Calculated properties

At the MACE-MPA-0 (machine-learned potential) level, the (001) monoclinic SiGe surface in #15 (H-terminated 5.6 Å slab) shows an E_surf with the bulk solid and H2 molecules as reference states of 0.340 J/m^2.

According to PET-OMAD-S+D3(BJ) (machine-learned potential), the (10-10) 4H-carborundum surface (H-terminated 8.0 Å slab) has an E_surf with the bulk solid and H2 molecules as reference states of 0.340 J/m^2.

According to PBEsol, the (10-10) surface of hexagonal diamond Si in P63/mmc (16.6 Å film, hydrogen-capped) has an E_surf with the bulk solid and H2 molecules as reference states of 0.201 J/m^2.

According to rSCAN, the (0001) surface of hexagonal-diamond Ge in P63/mmc (6.7 Å film, hydrogen-capped) (remark: doubtful: it includes the strain energy of another functional's geometry) has an E_surf with the bulk solid and H2 molecules as reference states of 0.251 J/m^2.